Simulation summary

OH⁻ formation from TaF<sub>2</sub>(OH) by gas-phase DEA with loss of neutral TaF<sub>2</sub> was studied in PBE0-D3(BJ)//ωB97X-D3(BJ) (remark: not checked against measurements; a ground state's spin is unsure), where its minimum energy thermochemically required for the reaction at 0 K equals 3.74 eV.

Within r2SCAN-D4//rev-vdW-DF2, solid Ga2(C5H10N)2H4 (C5H10N has SMILES C1CC[N-]CC1) (crystal of discrete molecules packed in P21/c, 2 f.u. in the primitive cell) (remark: the same calculation in rev-vdW-DF2 missed its lab check on differences between like compounds; melting and decomposition are ignored; this method overstates metal-organics' vapor pressures, on average over tenfold) is found to have a log₁₀(P<sub>sat</sub>/Pa) at 25 °C of -0.2, a log₁₀(P<sub>sat</sub>/Pa) at 50 °C of 1.1, a log₁₀(P<sub>sat</sub>/Pa) at 100 °C of 3.0, a log₁₀(P<sub>sat</sub>/Pa) at 150 °C of 4.5 and a sublimation temperature at 1 Torr vapor pressure of 348 K.

Within HISS, one added water molecule (whole or as two hydroxyls) in amorphous In-Ga-Zn oxide (In:Ga:Zn = 1:3:6) (at a site beside a void where it rests at charge 0 as two hydroxyls, with O bonded to Zn at 1.95 Å, Zn at 1.99 Å, Ga at 2.29 Å, and O bonded to Zn at 1.95 Å, Zn at 2.02 Å, Fermi level at the conduction band minimum, against water vapour) (remark: a learned potential made the glass; not checked against measurements, and a related check on crystals missed; without dispersion; one site in one model) is found to have a defect formation energy, q = 0 of -0.70 eV.

gaseous CoCl2(NCMe) (name: (acetonitrile)dichlorocobalt) was studied in r2SCAN-D4//ωB97X-D3(BJ) (remark: not checked against measurements; an electronic state is unsure), where its anion VDE (anion is a weakly bound complex of fragments) equals 3.14 eV.

A C atom (in C9H24N3Zr; bonded to 2 H, N and C; one of 3 alike) of the adsorbed product of the step O-H* + Zr(NEtMe)4 → O-Zr(NEtMe)3* + HNEtMe on α-cristobalite SiO<sub>2</sub>(101) surface with 4.9 single silanol groups per nm² (adsorbed at a surface density of 0.61 × 10¹⁴ per cm²) was studied in r2SCAN ΔSCF on r2SCAN+rVV10 geometries (remark: its lab check passed, but had no case like this; the product may have lower forms), where its BE(C 1s) relative to E<sub>vac</sub> of the surface prior to adsorption (single-line experimental calibration) equals 290.85 eV.

Within harmonic transition-state theory on RPBE//rev-vdW-DF2, the elementary step AlH(CH<sub>3</sub>)I* + * → AlHI* + CH<sub>3</sub>* on Al-terminated Al<sub>3</sub>Ta(110) (remark: the saddle has no imaginary mode on a rigid slab) is found to have a log10 of the forward rate constant in s⁻¹ at 200 °C of 3.2, a log10 of the forward rate constant in s⁻¹ at 300 °C of 4.7, a log10 of the forward rate constant in s⁻¹ at 400 °C of 5.8, a common logarithm of the rate constant of the back reaction in s⁻¹ per site, at 300 °C and unit coverages of 9.1 and a log10 of the reaction probability per gas-surface collision at 300 °C of -1.4.

Within r²SCAN, Cu segregated at the Σ5 (310)[001] symmetric tilt grain boundary in bcc Mo (solute on the roomiest Mo site, 0.78 nm² of boundary per solute atom) (remark: this method missed its lab check) is found to have a segregation energy relative to a substitutional site in bulk Mo (negative = favorable segregation) of -0.26 eV.

Within HSE, O<sub>i</sub> in bixbyite indium(III) oxide (charge +1, spin 1/2, about C1 symmetry, nucleus: O with 1 O at 1.32 Å and 2 In at 2.20 to 2.27 Å, 1.32 Å from the atom with the most spin) is found to have a ¹⁷O A<sub>iso</sub> of -35.2 MHz, an anisotropic ¹⁷O hyperfine coupling constant b (A∥ = a + 2b) of -70.7 MHz, a ¹⁷O quadrupole coupling constant of -14.4 MHz, an asymmetry parameter of the electric-field-gradient (EFG) tensor of 0.84, a local spin population from Voronoi analysis of 0.393 electrons and a s contribution to the site's PAW-sphere spin magnetisation of 0.007 electrons.

the Mo(CO)⁺ + CO + 2e⁻ channel in electron ionization of gas-phase Mo(CO)<sub>2</sub> was studied in ωB97M-V//ωB97X-D3(BJ) (remark: not checked against measurements; a ground state's spin is unsure), where its minimum energy thermochemically required for the reaction at 0 K equals 7.72 eV.

Al<sub>i</sub> in zinc-blende boron phosphide was studied in r2SCAN with HSE06 band edges (remark: a lower state may be missing; an unsure finite-size correction; such peaks were too low in GaN), where its PL peak position for radiative electron capture by the +3 charge state equals 1.15 eV.

gaseous InCl2(NMe2)⁺ (doublet, cation of: dichloro(dimethylamido)indium) was studied in ωB97X-D3(BJ), where its In Hirshfeld charge equals 0.81 e, its q<sub>Hirshfeld</sub> per Cl atom equals -0.12 e, its partial charge of the N(CH₃)₂ ligand by Hirshfeld partitioning equals 0.44 e, its net Hirshfeld spin population at the In site equals 0.03, its Hirshfeld spin population on each Cl atom equals 0.00 and its Hirshfeld spin population of the NMe2 group equals 0.97.

Within harmonic free energies on rev-vdW-DF2, Zn/Co(0001) adlayer system with atomic Zn (A = 0.85 nm²) (remark: not checked against measurements; rough, and ignores reactions; a lower bound, as no denser layer was counted) is found to have an equilibrium coverage (200 °C, under 10 Pa of Zn) of 18.8 per nm² and an equilibrium coverage (300 °C, under 10 Pa of Zn) of 18.8 per nm².

dissociative electron attachment to gas-phase Ta(O)H yielding O⁻ and TaH was studied in PBE0-D3(BJ)//ωB97X-D3(BJ) (remark: not checked against measurements; includes a large, rough spin-orbit shift; a ground state's spin is unsure), where its minimum energy thermochemically required for the reaction at 0 K equals 6.74 eV.

Within ωB97X-D3(BJ), gaseous Mo(iPr)Cl5⁻ (doublet, anion of: pentachloro(isopropyl)molybdenum) is found to have an E<sub>ZPE</sub> of 2.737 eV.

Within ωB97M-V//ωB97X-D3(BJ), the gas-phase dissociative electron attachment e⁻ + SH(OiPr) → SH + OiPr⁻ (remark: not checked against measurements) is found to have a minimum energy thermochemically required for the reaction at 0 K of 0.90 eV.

Within transition-state theory on r2SCAN+rVV10, MoO2Cl2 adsorbed on a full inhibitor layer of aniline (bound by aniline + OH* → C6H6N* + H2O; 2.3 per nm²), less one molecule per cell, on hydroxylated monoclinic ZrO2(-111), with 4.5 bridging OH per nm² (1.33 nm² cell, gas at 10 Pa) (remark: not checked against measurements; with estimated vibrations) is found to have a log10 θ<sub>mol</sub>,eq (fractional, non-reactive) at 400 °C of 0.0.

Within HSE06 on r2SCAN geometries, an In atom (bonded to 5 O; 3.12 Å from the defect) at interstitial H (charge -1; as a hydroxyl; nearest metals Ga at 2.5 Å, In at 2.6 Å, Zn at 2.8 Å, In at 3.0 Å and In at 3.1 Å) in amorphous InGaZnO4 of low density (5.24 g/cm³) (remark: such values missed their lab check, which had only other elements; a learned potential made the glass; metals trap two of the electrons, and in HSE06 such forms are almost never as stable as charge +1) is found to have a QCC C_Q for In-115 of -118 MHz.

Within r²SCAN, silicon [Fd-3m] (isotropic in-plane tensile strain, (111) orientation, out-of-plane lattice spacing optimized) is found to have an average in-plane true stress at 12% biaxial strain of 16.9 GPa, an average in-plane true stress at 14% biaxial strain of 17.8 GPa, an average in-plane true stress at 16% biaxial strain of 18.4 GPa, an average in-plane true stress at 18% biaxial strain of 18.7 GPa, an average in-plane true stress at 20% biaxial strain of 18.7 GPa and an average in-plane true stress at 22% biaxial strain of 18.5 GPa.

Within HSE06 (relaxed in HSE06), a single F-for-O substitution in an amorphous oxide with cation composition In:Ga:Zn = 1:2:1 (remark: a learned potential made the glass; not checked against measurements; the sites that gave a value needn't be typical) is found to have a site-to-site spread (1σ) in the reaction energy of filling V_O from ½F<sub>2</sub> (empty q = 0, filled q = +1, E<sub>F</sub> at the CBM) of 0.42 eV and a site-to-site spread (1σ) in the reaction energy of filling V_O from ½F<sub>2</sub> (empty q = +2, filled q = +1, E<sub>F</sub> at the CBM) of 0.44 eV.

Within rev-vdW-DF2, SiH<sub>4</sub>(ads) on C54-TiSi<sub>2</sub>(111) (Si-term., 10.3 Cl/nm² preadsorbed) (A = 1.36 nm²) (remark: the surface itself rearranges; the layer rearranges into a lower form than its reference; the layer has a lower arrangement that the search missed; may include a further rebuilding of the surface) is found to have a Si-H bond length of the adsorbed species of 1.49 angstrom.

Within r2SCAN+rVV10, Ir_ML/Ru(0001) (pseudomorphic) (remark: the added element's arrangement is assumed) is found to have a vacuum work function of 5.51 eV.

In<sub>W</sub> in 2H-tungsten disulfide [P6<sub>3</sub>/mmc] was studied in r2SCAN+rVV10, where its In–S nearest-neighbour bond length for charge 0 equals 2.55 angstrom, its In dopant offset from the lattice site at q = 0 equals 0.06 angstrom, its In–S nearest-neighbour bond length for charge -2 equals 2.53 angstrom and its In dopant offset from the lattice site at q = -2 equals 0.05 angstrom.

Within CCSD(T)//ωB97X-D3(BJ), the gas-phase dissociative electron attachment e⁻ + AlMe2I → AlMe2⁻ + I (remark: not checked against measurements) is found to have a minimum energy thermochemically required for the reaction at 0 K of 2.75 eV.

Within r2SCAN+rVV10, calcium-doped HfO<sub>2</sub> in the polar Pca2_1 phase, Ca on 3.12% of cation sites with compensating V_O on 1.56% of O sites ((001) layer, -2% biaxial strain, one quasi-random Hf<sub>31</sub>CaO<sub>63</sub> structure, lowest polarization-inversion path found with no constraint on the path, 32 formula units) is found to have a saddle-point volume per cation site of 32.45 Å3 and a calculated band gap E<sub>g</sub> (at the transition state) of 4.19 eV.

The V<sub>N</sub>–Si<sub>N</sub> pair in β-silicon nitride (at N sites with 3 Si neighbors (average 1.74 Å) and 3 Si neighbors (average 1.74 Å), spin moment 1 μB in the -1 charge state and 0 μB in the -2 charge state) was studied in HISS (remark: one charge is never the lowest (negative U); such barriers missed their lab check, and real ones can be far lower), where its electron capture barrier E<sub>b</sub> (classical, CCD, initial charge state q = -1) equals 1.15 eV and its activation barrier for capture of an electron at charge -1, Marcus model equals 0.73 eV.

Within RPBE + transition-state theory with r2SCAN vibrations, Si on Sc's site paired with one Sc vacancy in ScSi [Cmcm] (remark: the same calculation in r2SCAN missed its lab check on diffusion in compounds; its lowest form is 2 × Sc vacancy plus Si interstitial; a lower path may exist) is found to have a lg D of the migrating defect in the [100] direction (a axis), D in cm² s⁻¹, 300 °C of -16.4.

Within LAK ΔSCF on r2SCAN geometries, a Zn atom (neighbours O at 1.94, 1.99 and 2.01 Å; H at 1.67 Å; nearest metal Zn at 2.76 Å; 1.67 Å from the defect) at interstitial H (charge -1; as H on metal; nearest metals Zn at 1.7 Å, Zn at 1.7 Å, In at 2.8 Å, Ga at 3.0 Å and Zn at 3.4 Å) in amorphous phase of In-Ga-Zn-O with 1:1:4 cation stoichiometry (remark: not checked against measurements; a learned potential made the glass; usually not the lowest form at this charge; without the cell's charged background, about 0.2 eV higher per unit of positive charge) is found to have a XPS chemical shift ΔE<sub>b</sub> of the Zn 2p level relative to its mean in the defect-free film of -0.02 eV.

Cleavage on the (10-11) plane of Al2O3 [R-3c] (corundum-type structure, cut between atomic planes 0.44 Å apart, with O outermost on both sides) was studied in r²SCAN (remark: on a k-mesh that may miss the band edges), where its calculated band gap at a rigid opening of 0.15 Å equals 6.87 eV, its calculated band gap at a rigid opening of 0.3 Å equals 6.39 eV, its calculated band gap at a rigid opening of 0.45 Å equals 5.85 eV, its calculated band gap at a rigid opening of 0.51 Å equals 5.62 eV, its calculated band gap at a rigid opening of 0.6 Å equals 5.28 eV and its calculated band gap at a rigid opening of 0.8 Å equals 4.57 eV.

PH<sub>2</sub> adsorbed on Ru/Si-terminated CsCl-type RuSi(110) was studied in RPBE//rev-vdW-DF2 (remark: the same calculation in rev-vdW-DF2 missed its lab check), where its E<sub>form</sub> using PH<sub>3</sub> gas and H<sub>2</sub> gas as references equals -0.87 eV.

W<sub>i</sub> in gallium arsenide (most stable configuration of each charge state) was studied in DD-r2SCAN, where its E(2+/+) - E<sub>VBM</sub> equals 0.44 eV, its linear pressure coefficient of ε(+2/+1) − E<sub>VBM</sub> equals -21 meV/GPa and its d(E<sub>C</sub> − E<sub>T</sub>)/dp, +2/+1 level equals 135 meV/GPa.

Rh_5 cluster on the clean ZrN(100) surface (adsorbed without reacting with the surface) was studied in r2SCAN+rVV10 (remark: this method missed its lab check), where its energy of the heaped or upright form less the flat-lying form equals -0.73 eV.

the reaction SiHCl<sub>3</sub>(g) + SiH<sub>2</sub>Cl<sub>2</sub>(g) → SiHCl<sub>2</sub>SiHCl<sub>2</sub>(g) + HCl(g) was studied in ωB97X-D3(BJ), where its Δ<sub>r</sub>S(298 K, 1 bar) equals -12.5 J/(mol K) and its zero-point vibrational energy contribution to the heat of reaction equals -6.7 kJ/mol.